- ordered Rb0.5Li0.5O [P6_3/mmc, #194]: r2SCAN-L volume 14.0 Å^3/atom
- KNaZr2O6 [Cm, #8]: PBEsol (remark: doubtful: the cell and its end members may not have kept one structure) ΔH_mix relative to KZrO3 (C2/m) and NaZrO3 (C2/m) 5.322 meV per atom